[RPBE on rescaled PBEsol geometries] Co [Fm-3m], open [11-2] step on the (111) surface, unreconstructed, one layer high, from the vicinal (243) surface with terraces 7.3 Å wide (remark: the same calculation in r2SCAN+rVV10 missed its lab check): formation energy per step-edge period = 764 meV, step energy per unit length = 175.5 meV/Å